Relaxed structures from a DFT study of Fe on Si's site at the Si core of the basal 90° Shockley partial in SiC (P63mc)

They can include metastable forms and reference structures, such as a clean host or a free molecule. Learned potentials proposed many of the starting structures, and made any amorphous part.

The defect in the dipole's cell (C448FeSi447, charge +3, net moment 3 μB), relaxed in r2SCAN:
896
Lattice="19.5527 -20.1928 -1.5565 17.7566 20.1928 1.5522 0 0 12.3107" pbc="T T T"
Si 8.975 -2.384 -0.184
C 8.89 -5.502 -0.063
C 17.57 -17.965 -0.013
Si 19.371 -17.34 -0.008
C 19.45 -15.449 -0.01
Si 15.942 -14.788 -0.009
Si 21.244 -14.824 -0.01
C 15.968 -12.903 -0.011
C 21.281 -12.922 -0.012
Si 14.208 -12.267 -0.012
Si 19.512 -12.287 -0.011
Si 24.852 -12.315 -0.019
C 14.204 -10.4 -0.014
C 19.52 -10.396 -0.011
C 24.865 -10.4 -0.013
Si 12.43 -9.784 -0.016
Si 17.743 -9.765 -0.011
Si 23.084 -9.76 -0.011
Si 28.433 -9.77 -0.016
C 12.412 -7.915 -0.02
C 17.722 -7.873 -0.01
C 23.078 -7.844 -0.008
C 28.441 -7.833 -0.01
Si 8.883 -7.348 -0.036
Si 14.172 -7.279 -0.012
Si 19.49 -7.243 -0.008
Si 24.859 -7.207 -0.008
Si 30.234 -7.216 -0.013
C 14.132 -5.404 -0.007
C 19.44 -5.351 -0.004
C 24.836 -5.282 -0.003
C 30.256 -5.286 -0.013
Si 10.645 -4.884 -0.019
Si 5.408 -4.81 -0.021
Si 15.875 -4.748 -0.004
Si 21.202 -4.713 -0.005
Si 32.082 -4.701 -0.008
Si 26.625 -4.63 0.014
C 10.654 -3.054 -0.007
C 5.488 -2.925 -0.018
C 15.778 -2.857 0.005
C 21.095 -2.813 -0.004
C 32.155 -2.787 -0.009
C 26.587 -2.658 0.042
Si 13.99 -2.253 0.006
Si 3.789 -2.238 0.012
Si 19.268 -2.202 0.001
Si 24.679 -2.148 0.012
Si 30.374 -2.144 -0.014
C 13.791 -0.366 0.031
C 19.072 -0.315 0.006
C 24.402 -0.259 -0.012
C 35.996 -0.304 -0.002
C 30.636 -0.24 -0.01
C 4.051 -0.345 0.072
Si 5.932 0.243 0.124
Si 11.993 0.229 0.074
Fe 27.407 0.492 0.164
Si 9.407 0.205 1.203
C 8.071 -3.026 1.363
C 8.969 2.095 1.414
C 20.226 -17.98 1.534
C 22.116 -15.466 1.53
C 16.802 -15.432 1.527
Si 23.92 -14.853 1.523
Si 18.586 -14.806 1.528
C 13.326 -12.878 1.527
C 18.621 -12.912 1.527
C 23.952 -12.94 1.522
Si 16.858 -12.277 1.527
Si 22.178 -12.298 1.526
C 11.549 -10.407 1.523
C 16.859 -10.397 1.527
C 22.19 -10.395 1.528
C 27.539 -10.411 1.523
Si 9.773 -9.799 1.519
Si 15.085 -9.772 1.526
Si 20.408 -9.763 1.529
Si 25.76 -9.762 1.526
C 9.765 -7.94 1.509
C 15.064 -7.892 1.526
C 20.393 -7.862 1.531
C 25.761 -7.833 1.531
Si 11.53 -7.32 1.525
Si 16.825 -7.255 1.53
Si 22.167 -7.231 1.532
Si 27.546 -7.199 1.532
C 6.256 -5.454 1.516
C 11.51 -5.462 1.53
C 16.776 -5.37 1.534
C 22.123 -5.331 1.534
C 27.551 -5.263 1.54
Si 8.029 -4.873 1.457
Si 13.243 -4.785 1.531
Si 18.528 -4.728 1.535
Si 23.893 -4.688 1.535
Si 29.371 -4.658 1.536
C 2.885 -2.87 1.542
C 13.171 -2.895 1.544
C 18.42 -2.833 1.54
C 23.794 -2.782 1.534
C 29.422 -2.729 1.538
Si 6.372 -2.357 1.527
Si 11.397 -2.309 1.528
Si 16.613 -2.217 1.546
Si 21.947 -2.186 1.536
Si 33.115 -2.183 1.535
C 21.732 -0.296 1.533
C 33.353 -0.285 1.521
Si 19.905 0.33 1.542
Si 35.168 0.338 1.534
Si 29.877 0.443 1.543
Si 25.064 0.526 1.507
C 19.738 2.22 1.544
Si 5.182 2.795 1.546
Si 10.754 2.756 1.517
Si 16.156 2.822 1.549
Si 21.471 2.873 1.543
C 5.247 4.696 1.536
C 10.689 4.659 1.532
C 16.071 4.712 1.544
C 21.402 4.75 1.543
C 31.918 4.784 1.542
Si 7.056 5.304 1.509
Si 12.47 5.314 1.541
Si 17.837 5.357 1.544
Si 23.145 5.409 1.546
Si 28.428 5.465 1.546
C 7.076 7.228 1.527
C 12.444 7.226 1.542
C 17.8 7.251 1.543
C 23.122 7.281 1.542
C 28.425 7.321 1.538
Si 10.655 7.849 1.539
Si 16.012 7.87 1.544
Si 21.34 7.892 1.542
Si 26.652 7.924 1.54
C 10.658 9.771 1.543
C 16.007 9.765 1.544
C 21.33 9.766 1.541
C 26.644 9.778 1.534
Si 14.229 10.399 1.544
Si 19.557 10.398 1.543
Si 24.867 10.389 1.537
C 14.25 12.31 1.547
C 19.572 12.288 1.545
C 24.866 12.253 1.534
Si 16.041 12.927 1.547
Si 21.347 12.901 1.542
C 21.388 14.782 1.543
Si 27.61 -2.106 1.595
C 11.158 -0.42 1.595
C 1.338 -0.317 1.553
C 16.404 -0.331 1.564
Si 3.151 0.303 1.569
Si 14.575 0.285 1.587
C 3.349 2.194 1.552
C 14.388 2.178 1.553
C 24.951 2.343 1.557
C 30.074 2.309 1.556
Si 31.862 2.91 1.55
Si 26.685 2.966 1.606
C 26.674 4.823 1.557
C 16.092 14.825 1.55
Si 17.892 15.449 1.55
C 17.997 17.347 1.557
Si 16.253 17.991 1.555
C 6.743 -0.522 1.76
C 27.987 -0.2 1.81
C 8.276 -0.526 2.473
Si 8.808 -2.355 2.906
Si 8.882 -7.334 3.044
C 8.879 -5.477 3.02
Si 10.618 -4.828 3.05
C 24.417 -0.254 3.033
C 30.763 -0.237 3.015
Si 7.942 2.717 2.973
C 7.954 4.641 3.027
C 17.568 -17.964 3.066
Si 19.367 -17.339 3.07
C 19.448 -15.448 3.068
Si 15.953 -14.775 3.067
Si 21.241 -14.823 3.067
C 15.976 -12.895 3.067
C 21.28 -12.921 3.065
Si 14.211 -12.268 3.067
Si 19.512 -12.287 3.067
Si 24.854 -12.317 3.059
C 14.206 -10.401 3.066
C 19.519 -10.396 3.068
C 24.866 -10.401 3.064
Si 12.433 -9.788 3.062
Si 17.742 -9.765 3.067
Si 23.084 -9.762 3.067
Si 28.433 -9.768 3.063
C 12.419 -7.924 3.058
C 17.721 -7.873 3.069
C 23.076 -7.847 3.07
C 28.44 -7.832 3.071
Si 14.174 -7.28 3.063
Si 19.489 -7.243 3.07
Si 24.856 -7.211 3.07
Si 30.233 -7.213 3.074
C 14.135 -5.405 3.066
C 19.439 -5.351 3.074
C 24.829 -5.292 3.072
C 30.255 -5.282 3.081
Si 5.409 -4.815 3.065
Si 15.875 -4.745 3.073
Si 21.201 -4.713 3.074
Si 32.083 -4.7 3.075
Si 26.615 -4.641 3.073
C 5.493 -2.939 3.074
C 10.576 -2.935 3.058
C 15.776 -2.853 3.082
C 21.094 -2.814 3.076
C 32.163 -2.795 3.08
C 26.559 -2.697 3.072
Si 3.783 -2.247 3.082
Si 13.982 -2.247 3.088
Si 19.268 -2.202 3.079
Si 24.677 -2.148 3.058
Si 30.395 -2.113 3.076
C 13.706 -0.366 3.143
C 3.967 -0.349 3.113
C 19.072 -0.315 3.079
C 35.996 -0.303 3.08
Si 5.765 0.24 3.148
Si 0.505 0.322 3.096
Si 17.256 0.312 3.09
Si 22.538 0.368 3.064
Si 32.543 0.369 3.055
C 6.066 2.131 3.069
C 11.666 2.12 3.088
C 17.079 2.204 3.084
C 22.364 2.247 3.083
C 32.701 2.257 3.076
Si 2.487 2.831 3.094
Si 13.455 2.782 3.092
Si 18.827 2.845 3.081
Si 24.073 2.932 3.11
Si 34.487 2.875 3.078
Si 29.284 3.022 3.101
C 13.38 4.681 3.082
C 18.745 4.73 3.081
C 24.037 4.793 3.089
C 29.301 4.86 3.081
Si 9.759 5.276 3.066
Si 15.157 5.335 3.084
Si 20.498 5.378 3.081
Si 31.075 5.449 3.082
Si 25.783 5.45 3.093
C 9.758 7.207 3.076
C 15.123 7.238 3.083
C 20.465 7.263 3.08
C 25.773 7.309 3.079
Si 7.978 7.857 3.07
Si 13.333 7.858 3.083
Si 18.682 7.881 3.081
Si 23.993 7.911 3.079
Si 29.312 7.929 3.079
C 13.332 9.767 3.084
C 18.673 9.766 3.082
C 23.985 9.771 3.077
Si 11.553 10.413 3.082
Si 16.898 10.399 3.083
Si 22.21 10.395 3.08
C 11.567 12.343 3.086
C 16.918 12.298 3.085
C 22.217 12.272 3.08
Si 13.367 12.945 3.086
Si 18.7 12.918 3.084
Si 23.99 12.873 3.073
C 18.751 14.808 3.087
C 13.408 14.852 3.088
Si 20.539 15.428 3.085
Si 15.223 15.463 3.089
C 15.32 17.365 3.092
Si 18.91 17.979 3.096
Si 11.823 0.22 3.19
C 27.539 2.386 3.156
Si 27.859 0.587 3.514
Si 8.34 0.214 4.295
C 8.057 -3.005 4.497
Si 29.973 0.547 4.505
C 8.796 2.081 4.504
C 20.221 -17.979 4.61
Si 22.036 -17.36 4.613
C 22.115 -15.465 4.605
C 16.801 -15.434 4.606
Si 23.919 -14.852 4.598
Si 18.586 -14.807 4.607
C 13.321 -12.887 4.604
C 18.621 -12.913 4.607
C 23.951 -12.94 4.598
Si 16.858 -12.277 4.607
Si 22.178 -12.298 4.603
C 11.549 -10.406 4.601
C 16.859 -10.397 4.607
C 22.19 -10.396 4.606
C 27.538 -10.412 4.599
Si 9.773 -9.8 4.595
Si 15.085 -9.77 4.605
Si 20.409 -9.763 4.607
Si 25.76 -9.763 4.604
C 9.766 -7.942 4.582
C 15.063 -7.889 4.605
C 20.393 -7.861 4.609
C 25.76 -7.834 4.609
Si 11.529 -7.317 4.588
Si 16.825 -7.255 4.608
Si 22.168 -7.229 4.61
Si 27.543 -7.194 4.611
C 6.257 -5.46 4.597
C 11.509 -5.456 4.583
C 16.775 -5.37 4.612
C 22.127 -5.326 4.613
C 27.533 -5.251 4.62
Si 8.021 -4.865 4.556
Si 13.249 -4.795 4.605
Si 18.527 -4.727 4.614
Si 23.9 -4.681 4.614
Si 29.335 -4.619 4.61
C 2.886 -2.864 4.623
C 13.185 -2.917 4.616
C 18.42 -2.833 4.618
C 23.814 -2.767 4.614
C 29.327 -2.627 4.608
Si 11.416 -2.363 4.628
Si 6.376 -2.297 4.61
Si 16.614 -2.217 4.621
Si 21.952 -2.181 4.614
Si 33.125 -2.18 4.609
C 1.349 -0.317 4.646
C 16.418 -0.331 4.628
C 21.724 -0.294 4.603
C 33.345 -0.283 4.602
Si 14.6 0.287 4.643
Si 19.899 0.331 4.615
Si 35.155 0.339 4.615
Si 25.099 0.4 4.623
C 3.362 2.188 4.637
C 14.404 2.18 4.625
C 19.727 2.22 4.62
C 24.957 2.291 4.635
C 30.144 2.394 4.619
Si 10.685 2.683 4.601
Si 5.202 2.781 4.63
Si 16.164 2.825 4.624
Si 21.458 2.872 4.621
Si 31.899 2.947 4.618
C 10.656 4.618 4.612
C 5.253 4.686 4.617
C 16.076 4.714 4.621
C 21.397 4.752 4.619
C 26.66 4.849 4.637
C 31.939 4.811 4.617
Si 7.063 5.291 4.589
Si 12.453 5.293 4.618
Si 17.84 5.358 4.621
Si 23.136 5.424 4.619
Si 28.425 5.466 4.625
C 7.079 7.22 4.605
C 12.436 7.215 4.619
C 17.802 7.252 4.621
C 23.117 7.292 4.616
C 28.426 7.323 4.62
Si 10.652 7.849 4.615
Si 16.014 7.87 4.621
Si 21.337 7.896 4.619
Si 26.651 7.928 4.617
C 10.657 9.771 4.619
C 16.008 9.765 4.621
C 21.328 9.769 4.619
C 26.643 9.78 4.61
Si 14.23 10.401 4.621
Si 19.556 10.399 4.621
Si 24.867 10.393 4.614
C 14.25 12.311 4.623
C 19.57 12.288 4.623
C 24.867 12.258 4.611
Si 16.041 12.928 4.624
Si 21.346 12.901 4.62
C 16.093 14.825 4.626
C 21.387 14.781 4.622
Si 17.892 15.45 4.627
C 17.999 17.349 4.634
Si 16.253 17.992 4.633
Si 27.381 -2.087 4.66
C 6.592 -0.402 4.69
Si 3.177 0.298 4.67
Si 26.657 3.005 4.657
C 11.029 -0.533 4.838
C 26.849 -0.245 4.792
C 9.486 -0.554 5.514
Si 8.975 -2.384 5.971
C 17.566 -17.966 6.146
Si 19.369 -17.341 6.149
C 19.449 -15.45 6.147
Si 15.941 -14.79 6.142
Si 21.243 -14.824 6.146
C 15.967 -12.905 6.144
C 21.281 -12.922 6.144
Si 14.206 -12.27 6.142
Si 19.512 -12.288 6.145
Si 24.852 -12.315 6.137
C 14.203 -10.402 6.143
C 19.52 -10.396 6.146
C 24.864 -10.401 6.142
Si 12.43 -9.783 6.14
Si 17.743 -9.765 6.145
Si 23.083 -9.762 6.145
Si 28.433 -9.771 6.139
C 12.412 -7.914 6.136
C 17.721 -7.873 6.147
C 23.075 -7.848 6.148
C 28.442 -7.836 6.144
Si 8.883 -7.348 6.119
Si 14.172 -7.279 6.144
Si 19.49 -7.243 6.148
Si 24.855 -7.211 6.149
Si 30.234 -7.218 6.137
C 8.89 -5.502 6.092
C 14.132 -5.404 6.148
C 30.259 -5.293 6.132
Si 10.645 -4.884 6.137
Si 5.408 -4.81 6.135
Si 32.082 -4.7 6.143
C 10.654 -3.054 6.148
C 5.488 -2.924 6.138
C 32.159 -2.79 6.138
Si 30.385 -2.122 6.125
C 24.28 -0.254 6.15
C 30.672 -0.225 6.083
Si 32.507 0.374 6.121
C 11.693 2.121 6.144
Si 7.954 2.721 6.092
Si 24.048 2.954 6.148
C 7.957 4.644 6.127
Si 9.76 5.279 6.146
Si 7.978 7.857 6.147
C 19.439 -5.35 6.152
C 24.828 -5.292 6.155
Si 15.876 -4.747 6.152
Si 21.201 -4.711 6.152
Si 26.615 -4.645 6.177
C 15.78 -2.856 6.16
C 21.093 -2.811 6.154
C 26.562 -2.705 6.225
Si 13.991 -2.253 6.161
Si 3.788 -2.237 6.168
Si 19.268 -2.2 6.157
Si 24.652 -2.131 6.18
C 13.793 -0.366 6.186
C 4.05 -0.345 6.229
C 19.071 -0.313 6.162
C 35.983 -0.303 6.158
Si 11.995 0.229 6.229
Si 0.49 0.324 6.173
Si 17.247 0.312 6.172
Si 22.503 0.361 6.158
C 6.097 2.14 6.185
C 17.075 2.204 6.166
C 22.347 2.249 6.156
C 32.699 2.256 6.153
C 27.505 2.37 6.196
Si 13.468 2.794 6.156
Si 18.825 2.844 6.163
Si 34.486 2.873 6.157
Si 29.272 2.968 6.159
C 13.385 4.687 6.157
C 18.745 4.729 6.161
C 24.026 4.813 6.151
C 29.29 4.826 6.162
Si 15.161 5.338 6.158
Si 20.498 5.378 6.16
Si 31.066 5.436 6.155
Si 25.77 5.474 6.16
C 9.759 7.209 6.153
C 15.126 7.24 6.159
C 20.466 7.263 6.159
C 25.767 7.326 6.157
Si 13.334 7.856 6.157
Si 18.682 7.881 6.16
Si 23.989 7.917 6.157
Si 29.313 7.932 6.156
C 13.334 9.765 6.158
C 18.672 9.766 6.16
C 23.982 9.776 6.154
Si 11.555 10.408 6.158
Si 16.898 10.399 6.161
Si 22.208 10.397 6.157
C 11.572 12.332 6.161
C 16.917 12.299 6.163
C 22.216 12.273 6.158
Si 13.369 12.943 6.163
Si 18.699 12.919 6.162
Si 23.99 12.87 6.152
C 13.413 14.848 6.165
C 18.751 14.81 6.165
Si 20.539 15.431 6.164
Si 15.224 15.462 6.166
C 15.326 17.364 6.169
Si 18.91 17.98 6.177
Si 5.932 0.243 6.28
Si 27.207 0.56 6.428
Si 9.408 0.205 7.358
C 8.072 -3.026 7.518
Si 8.029 -4.874 7.612
Si 29.942 0.406 7.646
Si 25.069 0.569 7.632
C 8.969 2.095 7.569
C 20.224 -17.981 7.691
C 22.116 -15.467 7.686
C 16.797 -15.434 7.683
Si 23.92 -14.854 7.678
Si 18.584 -14.806 7.684
C 13.32 -12.89 7.681
C 18.619 -12.913 7.683
C 23.952 -12.941 7.678
Si 16.856 -12.28 7.682
Si 22.178 -12.298 7.682
C 11.549 -10.408 7.68
C 16.858 -10.399 7.683
C 22.19 -10.396 7.684
C 27.539 -10.412 7.678
Si 9.773 -9.8 7.676
Si 15.085 -9.773 7.682
Si 20.409 -9.764 7.685
Si 25.76 -9.764 7.681
C 9.765 -7.94 7.665
C 15.064 -7.892 7.681
C 20.392 -7.862 7.687
C 25.762 -7.836 7.686
Si 11.53 -7.32 7.681
Si 16.825 -7.255 7.686
Si 22.167 -7.231 7.687
Si 27.549 -7.205 7.687
C 6.256 -5.454 7.671
C 11.51 -5.462 7.685
C 16.776 -5.37 7.69
C 22.122 -5.33 7.691
C 27.558 -5.276 7.695
Si 13.243 -4.784 7.686
Si 18.528 -4.727 7.691
Si 23.892 -4.685 7.693
Si 29.386 -4.679 7.685
C 2.883 -2.87 7.698
C 13.171 -2.895 7.699
C 18.421 -2.832 7.697
C 23.785 -2.781 7.7
C 29.455 -2.771 7.685
Si 6.372 -2.357 7.682
Si 11.397 -2.309 7.683
Si 16.613 -2.216 7.702
Si 21.941 -2.179 7.698
Si 33.107 -2.186 7.685
Si 27.663 -2.143 7.704
C 11.159 -0.42 7.75
C 1.334 -0.317 7.709
C 16.406 -0.331 7.721
C 21.711 -0.291 7.705
C 28.214 -0.273 7.705
C 33.311 -0.283 7.68
Si 3.15 0.303 7.725
Si 14.576 0.286 7.743
Si 19.899 0.331 7.706
Si 35.149 0.34 7.694
C 3.348 2.194 7.708
C 14.388 2.178 7.709
C 19.73 2.221 7.702
C 30.085 2.282 7.69
C 24.903 2.409 7.697
Si 5.181 2.795 7.701
Si 10.755 2.756 7.672
Si 16.157 2.822 7.705
Si 21.463 2.874 7.699
Si 31.864 2.904 7.686
Si 26.633 3.056 7.691
C 5.246 4.696 7.692
C 10.689 4.659 7.688
C 16.072 4.712 7.7
C 21.399 4.752 7.7
C 31.917 4.779 7.694
C 26.658 4.88 7.703
Si 7.056 5.304 7.665
Si 12.47 5.314 7.696
Si 17.838 5.357 7.7
Si 23.139 5.419 7.7
Si 28.425 5.473 7.693
C 7.076 7.228 7.683
C 12.445 7.225 7.697
C 17.801 7.251 7.699
C 23.119 7.289 7.698
C 28.427 7.326 7.695
Si 10.655 7.848 7.694
Si 16.013 7.869 7.699
Si 21.338 7.895 7.698
Si 26.651 7.929 7.696
C 10.658 9.77 7.697
C 16.007 9.765 7.7
C 21.328 9.768 7.697
C 26.644 9.781 7.69
Si 14.229 10.399 7.699
Si 19.556 10.399 7.699
Si 24.866 10.39 7.693
C 14.25 12.309 7.702
C 19.571 12.289 7.7
C 24.866 12.254 7.689
Si 16.04 12.928 7.702
Si 21.346 12.902 7.697
C 16.091 14.825 7.705
C 21.387 14.783 7.699
Si 17.89 15.449 7.706
C 17.995 17.348 7.713
Si 16.249 17.992 7.71
C 6.744 -0.522 7.915
C 8.277 -0.526 8.628
Si 8.808 -2.355 9.062
Si 27.432 0.582 9.094
Si 7.943 2.717 9.128
C 17.562 -17.965 9.223
Si 19.367 -17.34 9.226
C 19.446 -15.449 9.223
Si 15.947 -14.783 9.222
Si 21.241 -14.823 9.223
C 15.969 -12.903 9.222
C 21.279 -12.921 9.221
Si 14.207 -12.273 9.22
Si 19.511 -12.287 9.222
Si 24.855 -12.317 9.214
C 14.205 -10.405 9.22
C 19.519 -10.396 9.223
C 24.866 -10.402 9.22
Si 12.432 -9.789 9.218
Si 17.742 -9.766 9.223
Si 23.084 -9.762 9.222
Si 28.433 -9.771 9.219
C 12.419 -7.925 9.214
C 17.721 -7.874 9.224
C 23.077 -7.846 9.225
C 28.442 -7.836 9.228
Si 8.883 -7.335 9.2
Si 14.174 -7.28 9.219
Si 19.489 -7.243 9.226
Si 24.858 -7.211 9.224
Si 30.236 -7.221 9.23
C 8.879 -5.477 9.175
C 14.135 -5.405 9.221
C 19.439 -5.352 9.23
C 24.835 -5.289 9.226
C 30.261 -5.297 9.238
Si 5.409 -4.816 9.22
Si 10.618 -4.828 9.205
Si 15.875 -4.745 9.229
Si 21.2 -4.712 9.231
Si 32.085 -4.707 9.23
Si 26.624 -4.642 9.22
C 5.493 -2.939 9.229
C 10.576 -2.935 9.213
C 15.775 -2.853 9.237
C 21.091 -2.814 9.237
C 32.164 -2.795 9.236
C 26.587 -2.687 9.204
Si 3.783 -2.247 9.237
Si 13.981 -2.247 9.244
Si 19.267 -2.201 9.238
Si 30.39 -2.155 9.234
Si 24.686 -2.132 9.207
C 19.071 -0.315 9.244
C 35.986 -0.303 9.236
C 24.411 -0.237 9.209
C 30.673 -0.248 9.229
Si 22.551 0.368 9.227
Si 32.543 0.379 9.23
C 6.066 2.131 9.224
C 11.666 2.12 9.244
C 17.079 2.204 9.243
C 22.359 2.25 9.241
C 32.688 2.257 9.233
C 27.498 2.388 9.215
Si 2.487 2.83 9.25
Si 13.456 2.782 9.248
Si 18.828 2.846 9.24
Si 34.486 2.876 9.234
Si 24.057 2.955 9.246
Si 29.268 2.978 9.203
C 7.954 4.641 9.182
C 13.38 4.68 9.238
C 18.746 4.73 9.239
C 29.29 4.825 9.229
Si 9.759 5.276 9.221
Si 15.158 5.335 9.239
Si 20.499 5.379 9.239
Si 31.065 5.435 9.229
Si 25.775 5.464 9.245
C 9.758 7.206 9.231
C 15.124 7.238 9.238
C 20.466 7.264 9.238
C 25.77 7.319 9.24
Si 7.978 7.856 9.225
Si 13.333 7.857 9.238
Si 18.682 7.881 9.238
Si 23.99 7.913 9.238
Si 29.311 7.929 9.233
C 13.332 9.766 9.239
C 18.672 9.766 9.238
C 23.983 9.773 9.233
Si 11.554 10.411 9.236
Si 16.898 10.399 9.238
Si 22.209 10.396 9.235
C 11.568 12.34 9.239
C 16.917 12.298 9.24
C 22.216 12.273 9.235
Si 13.367 12.945 9.24
Si 18.699 12.919 9.24
Si 23.99 12.873 9.228
C 18.75 14.809 9.243
C 13.407 14.851 9.242
Si 20.538 15.429 9.241
Si 15.221 15.464 9.244
C 15.315 17.368 9.247
C 13.706 -0.365 9.298
C 3.968 -0.349 9.267
Si 5.765 0.24 9.303
Si 11.823 0.22 9.345
Si 0.502 0.322 9.252
Si 17.256 0.313 9.251
C 24.031 4.812 9.25
Si 18.907 17.979 9.252
Si 8.34 0.214 10.45
C 9.766 -7.943 10.738
Si 11.529 -7.318 10.744
C 11.509 -5.456 10.738
Si 8.021 -4.865 10.711
C 8.057 -3.005 10.652
C 27.074 -0.192 10.675
C 8.796 2.081 10.659
Si 7.064 5.291 10.744
C 20.223 -17.979 10.764
Si 22.037 -17.359 10.767
C 22.115 -15.465 10.76
C 16.796 -15.435 10.761
Si 23.919 -14.852 10.753
Si 18.584 -14.807 10.763
C 13.32 -12.889 10.761
C 18.619 -12.914 10.761
C 23.951 -12.94 10.753
Si 16.856 -12.279 10.762
Si 22.178 -12.297 10.759
C 11.549 -10.41 10.756
C 16.858 -10.398 10.761
C 22.191 -10.395 10.761
C 27.538 -10.412 10.755
Si 9.773 -9.802 10.751
Si 15.085 -9.771 10.759
Si 20.409 -9.762 10.762
Si 25.76 -9.763 10.759
C 15.063 -7.89 10.759
C 20.395 -7.86 10.764
C 25.761 -7.833 10.764
Si 16.824 -7.255 10.763
Si 22.17 -7.228 10.764
Si 27.543 -7.196 10.765
C 6.257 -5.46 10.752
C 16.774 -5.371 10.767
C 22.131 -5.325 10.767
C 27.537 -5.249 10.772
Si 13.249 -4.796 10.76
Si 18.527 -4.728 10.769
Si 23.905 -4.678 10.765
Si 29.344 -4.637 10.765
C 2.886 -2.865 10.778
C 13.185 -2.917 10.771
C 18.418 -2.834 10.775
C 23.825 -2.765 10.765
C 29.348 -2.658 10.764
Si 11.416 -2.363 10.783
Si 6.376 -2.297 10.765
Si 16.613 -2.218 10.777
Si 21.959 -2.184 10.77
Si 33.12 -2.185 10.769
Si 27.452 -2.09 10.768
C 6.593 -0.402 10.845
C 1.351 -0.317 10.798
C 16.416 -0.331 10.785
C 21.744 -0.296 10.769
C 33.332 -0.283 10.77
Si 3.179 0.298 10.824
Si 14.599 0.287 10.8
Si 19.907 0.331 10.778
Si 35.158 0.339 10.775
Si 25.181 0.434 10.76
Si 30.127 0.54 10.759
C 3.363 2.188 10.791
C 14.404 2.18 10.782
C 19.734 2.22 10.781
C 24.967 2.299 10.77
C 30.083 2.346 10.766
Si 10.685 2.683 10.756
Si 5.202 2.781 10.785
Si 16.164 2.825 10.78
Si 21.466 2.872 10.778
Si 31.89 2.936 10.77
Si 26.664 2.984 10.778
C 10.656 4.618 10.767
C 5.254 4.686 10.772
C 16.076 4.714 10.777
C 21.4 4.751 10.779
C 26.669 4.832 10.782
C 31.92 4.795 10.773
Si 12.453 5.293 10.773
Si 17.84 5.358 10.777
Si 23.139 5.423 10.782
Si 28.428 5.456 10.773
C 7.079 7.22 10.76
C 12.437 7.214 10.774
C 17.801 7.252 10.776
C 23.118 7.29 10.779
C 28.427 7.314 10.772
Si 10.653 7.849 10.771
Si 16.013 7.87 10.776
Si 21.338 7.895 10.777
Si 26.652 7.923 10.776
C 10.658 9.771 10.775
C 16.007 9.766 10.777
C 21.328 9.768 10.775
C 26.645 9.776 10.769
Si 14.23 10.401 10.777
Si 19.556 10.399 10.776
Si 24.868 10.391 10.77
C 14.249 12.312 10.779
C 19.57 12.288 10.778
C 24.868 12.257 10.766
Si 16.04 12.928 10.779
Si 21.346 12.9 10.775
C 16.091 14.827 10.782
C 21.387 14.78 10.777
Si 17.891 15.45 10.783
C 17.995 17.35 10.79
Si 16.248 17.992 10.787
C 11.028 -0.533 10.993
C 9.485 -0.554 11.669
Si 7.954 2.721 12.247
Si 0.497 0.323 12.325
Si 17.246 0.312 12.327
Si 22.539 0.365 12.308
Si 32.537 0.377 12.312
C 6.097 2.14 12.34
C 11.693 2.121 12.299
C 17.076 2.203 12.322
C 22.374 2.246 12.315
C 32.681 2.257 12.311
C 27.518 2.383 12.34
Si 13.467 2.794 12.311
Si 18.827 2.844 12.319
Si 24.082 2.935 12.304
Si 34.484 2.875 12.315
Si 29.276 2.972 12.335
C 7.957 4.644 12.282
C 13.384 4.687 12.313
C 18.745 4.729 12.317
C 24.041 4.792 12.315
C 29.291 4.825 12.315
Si 9.76 5.279 12.301
Si 15.16 5.338 12.314
Si 20.498 5.378 12.316
Si 25.788 5.443 12.325
Si 31.067 5.435 12.317
C 9.759 7.209 12.308
C 15.125 7.24 12.314
C 20.465 7.262 12.315
C 25.774 7.303 12.315
Si 7.978 7.856 12.303
Si 13.334 7.856 12.312
Si 18.681 7.88 12.316
Si 23.995 7.908 12.315
Si 29.311 7.927 12.311
C 13.334 9.765 12.314
C 18.672 9.766 12.315
C 23.986 9.77 12.31
Si 11.556 10.408 12.315
Si 16.898 10.399 12.316
Si 22.211 10.393 12.313
C 11.573 12.332 12.32
C 16.917 12.299 12.318
C 22.217 12.27 12.313
Si 13.369 12.942 12.32
Si 18.7 12.919 12.317
Si 23.991 12.87 12.307
C 13.412 14.85 12.323
C 18.751 14.81 12.32
Si 20.539 15.431 12.319
Si 15.224 15.462 12.323
C 15.322 17.366 12.327
Si 18.91 17.979 12.332
